First-principles data

Task: estimate the r²SCAN result for Hf₂Ni₂Pt (P4/mbm).
Answer: average atomic basin volume of hafnium from Bader analysis 12.8 Å3, average atomic basin volume of nickel from Bader analysis 14.5 Å3 and average atomic basin volume of platinum from Bader analysis 22.3 Å3